Compound, Case, Theory, Remark, Result
P42/mnm SnO2 with [I_O] = 1.7×10²¹ cm⁻³ (3.12% of O sites), "periodic array of neutral dopants, at the undoped r2SCAN lattice, site symmetry m, no spin-orbit coupling", LAK on r²SCAN geometries, "not checked against measurements; the host is distorted throughout the cell; another form is close in energy, and other methods may prefer it", Fermi level position above the conduction band edge of the undoped host in the rigid-band approximation (RBA) at the same electron count 1.537 eV; rigid-band density of states at the Fermi level of the undoped host at the same electron concentration 2.3e+21 per eV per cm³
InGaZnO4 (R3m) with W on 4% of the Ga sites (4.9×10²⁰ cm⁻³), "crystal with Ga and Zn in separate layers, periodic array of neutral dopants, at the undoped r2SCAN lattice, site symmetry 3m, no spin-orbit coupling", r²SCAN, "not checked against measurements; another form is close in energy, and other methods may prefer it", Fermi level position above the conduction band edge of the undoped host in the rigid-band approximation (RBA) at the same electron count 0.788 eV; rigid-band density of states at the Fermi level of the undoped host at the same electron concentration 1.1e+21 per eV per cm³
cubic BN (F-43m) with a 3.12% Se fraction on the N sublattice (2.7×10²¹ cm⁻³), "periodic array of neutral dopants, at the undoped r2SCAN lattice, no spin-orbit coupling", HSE06 on r²SCAN geometries, not checked against measurements, Fermi level position above the conduction band edge of the undoped host in the rigid-band approximation (RBA) at the same electron count 0.762 eV; rigid-band density of states at the Fermi level of the undoped host at the same electron concentration 5.7e+21 per eV per cm³
P-4m2 GaAlAs2 doped with 1.4×10²¹ cm⁻³ S (6.25% of the As sites), "ordered alloy, periodic array of neutral dopants, at the undoped r2SCAN lattice, no spin-orbit coupling", HSE06 on r²SCAN geometries, not checked against measurements; the sampled k-points may miss some valleys, "Fermi level position above the CBM (pristine host, same electron density, compensating jellium) 0.505 eV"
"MgZnO2 (Pmc2₁) with Ga replacing 3.12% of the Mg atoms, a dopant density of 6.6×10²⁰ cm⁻³", "ordered alloy, periodic array of neutral dopants, at the undoped r2SCAN lattice, no spin-orbit coupling", TASK on r²SCAN geometries, not checked against measurements, Fermi level position with respect to the conduction band edge (EF − Ec) 0.668 eV
MgZnO2 (Pmc21) with Nb on 12.5% of the Mg sites (2.6×10²¹ cm⁻³), "ordered alloy, periodic array of neutral dopants, at the undoped r2SCAN lattice, no spin-orbit coupling", r²SCAN, not checked against measurements, Fermi level position with respect to the conduction band edge (EF − Ec) 1.541 eV
MgZnO2 (Pmc21) with In on 12.5% of the Zn sites (2.6×10²¹ cm⁻³), "ordered alloy, periodic array of neutral dopants, at the undoped r2SCAN lattice, no spin-orbit coupling", HSE06 on r²SCAN geometries, not checked against measurements; the Fermi level is uncertain, Fermi level position with respect to the conduction band edge (EF − Ec) 1.502 eV
Zn2SnO4 (P4122) doped with 1.5×10^21 cm^-3 Si on Zn sites (6.25% substitution), "periodic array of neutral dopants, site beside 4 O, at the undoped r2SCAN lattice, site symmetry 2, no spin-orbit coupling", TASK on r²SCAN geometries, "not checked against measurements; another form is close in energy, and other methods may prefer it", Fermi level position with respect to the conduction band edge (EF − Ec) 1.769 eV
"CdSe:Ga (wurtzite, P63mc) with Ga_Cd on 6.25% of the Cd sublattice, 1.1×10²¹ cm⁻³", "periodic array of neutral dopants, at the undoped r2SCAN+rVV10 lattice, no spin-orbit coupling", LAK on r²SCAN geometries, not checked against measurements; the Fermi level is uncertain, Fermi level position with respect to the conduction band edge (EF − Ec) 1.311 eV
Zn2SnO4 (P4122) with Mo on 6.25% of the Zn sites (1.5×10²¹ cm⁻³), "periodic array of neutral dopants, site beside 6 O, at the undoped r2SCAN lattice, no spin-orbit coupling", LAK on r²SCAN geometries, not checked against measurements, Fermi level position above the conduction band edge of the undoped host in the rigid-band approximation (RBA) at the same electron count 1.361 eV; rigid-band density of states at the Fermi level of the undoped host at the same electron concentration 2.2e+21 per eV per cm³
Cl-doped anatase TiO2 (I41/amd) with 3.12% of the O sites substituted (1.8×10²¹ cm⁻³), "periodic array of neutral dopants, at the undoped r2SCAN lattice, site symmetry m, no spin-orbit coupling", r²SCAN, not checked against measurements, Fermi level position above the conduction band edge of the undoped host in the rigid-band approximation (RBA) at the same electron count 0.449 eV; rigid-band density of states at the Fermi level of the undoped host at the same electron concentration 8.6e+21 per eV per cm³
P-4m2 phase of Si3Ge with arsenic substituted for 1.04% of its silicon atoms (3.8×10²⁰ dopants per cm³), "ordered alloy, periodic array of neutral dopants, site beside 2 Si and 2 Ge, at the undoped r2SCAN lattice, site symmetry mm2, no spin-orbit coupling", r²SCAN, "not checked against measurements; another form is close in energy, and other methods may prefer it; the sampled k-points may miss some valleys", Fermi level position with respect to the conduction band edge (EF − Ec) 0.287 eV
ZnTe (F-43m) with a substitutional aluminum concentration of 1.1×10²¹ cm⁻³ (6.25% of the zinc sublattice), "periodic array of neutral dopants, at the undoped r2SCAN+rVV10 lattice, no spin-orbit coupling", HSE06 on r²SCAN geometries, not checked against measurements; the sampled k-points may miss some valleys, "Fermi level position above the CBM (pristine host, same electron density, compensating jellium) 0.724 eV"
crystalline InGaZnO4 (R3m) containing 4.9×10²⁰ cm⁻³ of substitutional Zr on 4% of the In positions, "crystal with Ga and Zn in separate layers, periodic array of neutral dopants, at the undoped r2SCAN lattice, no spin-orbit coupling", r²SCAN, not checked against measurements, Fermi level position with respect to the conduction band edge (EF − Ec) 0.775 eV
"MgZnO2 (Pmc21) with Sb replacing 6.25% of the Mg atoms, i.e. 1.3×10²¹ Sb atoms per cm³", "ordered alloy, periodic array of neutral dopants, at the undoped r2SCAN lattice, site symmetry m, no spin-orbit coupling", TASK on r²SCAN geometries, "not checked against measurements; another form is close in energy, and other methods may prefer it; the Fermi level is uncertain", Fermi level position with respect to the conduction band edge (EF − Ec) 0.551 eV
"In2O3:Hf (Ia-3, [Hf] = 4.8×10²⁰ cm⁻³, 1.56% of In sites)", "periodic array of neutral dopants, site beside 6 O, at the undoped r2SCAN lattice, site symmetry 2, no spin-orbit coupling", TASK on r²SCAN geometries, "not checked against measurements; another form is close in energy, and other methods may prefer it", Fermi level position above the conduction band edge of the undoped host in the rigid-band approximation (RBA) at the same electron count 0.758 eV; rigid-band density of states at the Fermi level of the undoped host at the same electron concentration 1.1e+21 per eV per cm³
InGaZnO4 (R3m) with I on 2.78% of the O sites (1.4×10²¹ cm⁻³), "crystal with Ga and Zn in separate layers, periodic array of neutral dopants, site beside 1 Ga and 3 Zn, at the undoped r2SCAN lattice, no spin-orbit coupling", HSE06 on r²SCAN geometries, not checked against measurements, Fermi level position with respect to the conduction band edge (EF − Ec) 1.373 eV
InGaZnO4 (R3m) with F on 1% of the O sites (4.9×10²⁰ cm⁻³), "crystal with Ga and Zn in separate layers, periodic array of neutral dopants, site beside 1 Ga and 3 Zn, at the undoped r2SCAN lattice, site symmetry 3m, no spin-orbit coupling", r²SCAN, "not checked against measurements; another form is close in energy, and other methods may prefer it", Fermi level position with respect to the conduction band edge (EF − Ec) 0.783 eV
cubic SrTiO3 (Pm-3m) with a 12.5% Nb fraction on the Ti sublattice (2.1×10²¹ cm⁻³), "periodic array of neutral dopants, at the undoped r2SCAN lattice, no spin-orbit coupling", TASK on r²SCAN geometries, not checked against measurements; forms that distort the whole host were lower, Fermi level position with respect to the conduction band edge (EF − Ec) 0.251 eV
SnO2 (P42/mnm) with As on 2.08% of the Sn sites (5.7×10²⁰ cm⁻³), "periodic array of neutral dopants, at the undoped r2SCAN lattice, no spin-orbit coupling", LAK on r²SCAN geometries, not checked against measurements, Fermi level position above the conduction band edge of the undoped host in the rigid-band approximation (RBA) at the same electron count 0.861 eV; rigid-band density of states at the Fermi level of the undoped host at the same electron concentration 1.2e+21 per eV per cm³